First-principles data

Formula	Case	Functional	Ground-state Bader charge of O [e]	Bader charge on core-ionised O, counting the hole's positive charge [e]
bare monoclinic ZrO2(-111)	surface O atom (bonded to 3 Zr, and to Si of the adsorbate; 0.6 Å below the adsorbate-free surface's top heavy atom) beside intact adsorbed SiH3(NiPr2), coverage 0.75 per nm²	r2SCAN on r2SCAN+rVV10 geometries	-1.52	-0.93